Zn3Ga2Se6 (R3), +2% uniaxial strain along [0001]
functional: PET-OMAD-S (machine-learned potential)
cell volume per atom: 23.7 A^3/atom